Computed values

Task: estimate the r2SCAN result for PdTiTeO6 [P-31c].
Answer: Pd RMS displacement per axis at 0 K 0.035 Å, Ti RMS displacement per axis at 0 K 0.041 Å, Te RMS displacement per axis at 0 K 0.030 Å and O RMS displacement per axis at 0 K 0.054 Å

Q: What does r2SCAN give for SrBiO2I [Cmcm]?
A: The Sr RMS displacement per axis at 0 K is 0.042 Å, the Bi RMS displacement per axis at 0 K is 0.032 Å, the O RMS displacement per axis at 0 K is 0.059 Å and the I RMS displacement per axis at 0 K is 0.046 Å.

Task: estimate the r2SCAN+U result for ScGa2MoO6 [C2/c].
Answer: Sc RMS displacement per axis at 0 K 0.041 Å, Ga RMS displacement per axis at 0 K 0.036 Å, Mo RMS displacement per axis at 0 K 0.032 Å and O RMS displacement per axis at 0 K 0.054 Å

Task: estimate the r2SCAN result for DyCo2Ge2 [I4/mmm].
Answer: Dy RMS displacement per axis at 0 K 0.034 Å, Co RMS displacement per axis at 0 K 0.040 Å and Ge RMS displacement per axis at 0 K 0.038 Å

Q: What does r2SCAN give for Li4Al3Ge3O12Br sodalite?
A: The Li RMS displacement per axis at 0 K is 0.088 Å, the Al RMS displacement per axis at 0 K is 0.045 Å, the Ge RMS displacement per axis at 0 K is 0.037 Å, the O RMS displacement per axis at 0 K is 0.058 Å and the Br RMS displacement per axis at 0 K is 0.055 Å.

Q: What does r2SCAN give for hexagonal ZnS?
A: The Zn RMS displacement per axis at 0 K is 0.047 Å and the S RMS displacement per axis at 0 K is 0.049 Å.

Q: What does r2SCAN+rVV10 give for Sb2Se [P-3m1]?
A: The Sb RMS displacement per axis at 0 K is 0.043 Å and the Se RMS displacement per axis at 0 K is 0.049 Å.

Q: What does r2SCAN give for Rb2NaAl3F12 [P2_1/m]?
A: The Rb RMS displacement per axis at 0 K is 0.055 Å, the Na RMS displacement per axis at 0 K is 0.064 Å, the Al RMS displacement per axis at 0 K is 0.045 Å and the F RMS displacement per axis at 0 K is 0.064 Å.

Task: estimate the r2SCAN result for KBC4N4 [I4_1/a].
Answer: K RMS displacement per axis at 0 K 0.072 Å, B RMS displacement per axis at 0 K 0.068 Å, C RMS displacement per axis at 0 K 0.075 Å and N RMS displacement per axis at 0 K 0.090 Å

Q: What does r2SCAN give for Sr4RhNbO8 [Cmmm]?
A: The Sr RMS displacement per axis at 0 K is 0.041 Å, the Rh RMS displacement per axis at 0 K is 0.028 Å, the Nb RMS displacement per axis at 0 K is 0.030 Å and the O RMS displacement per axis at 0 K is 0.060 Å.

Task: estimate the r2SCAN result for Ni2MnGa [I4/mmm].
Answer: Ni RMS displacement per axis at 0 K 0.042 Å, Mn RMS displacement per axis at 0 K 0.041 Å and Ga RMS displacement per axis at 0 K 0.039 Å

Task: estimate the r2SCAN+rVV10 result for Tl2MnSnTe4 [I-42m].
Answer: Tl RMS displacement per axis at 0 K 0.051 Å, Mn RMS displacement per axis at 0 K 0.055 Å, Sn RMS displacement per axis at 0 K 0.042 Å and Te RMS displacement per axis at 0 K 0.044 Å

Q: What does r2SCAN give for SrAg2O4 [I4_1/a]?
A: The Ag RMS displacement per axis at 0 K is 0.033 Å, the Sr RMS displacement per axis at 0 K is 0.040 Å and the O RMS displacement per axis at 0 K is 0.056 Å.

Task: estimate the r2SCAN result for Yb2RuH6 [Fm-3m].
Answer: Yb RMS displacement per axis at 0 K 0.035 Å, Ru RMS displacement per axis at 0 K 0.034 Å and H RMS displacement per axis at 0 K 0.140 Å

Task: estimate the r2SCAN+rVV10 result for CaBi2Te4 [R-3m].
Answer: Ca RMS displacement per axis at 0 K 0.054 Å, Bi RMS displacement per axis at 0 K 0.038 Å and Te RMS displacement per axis at 0 K 0.041 Å

Q: What does r2SCAN give for La2NTeF [I-4m2]?
A: The La RMS displacement per axis at 0 K is 0.035 Å, the N RMS displacement per axis at 0 K is 0.059 Å, the Te RMS displacement per axis at 0 K is 0.042 Å and the F RMS displacement per axis at 0 K is 0.057 Å.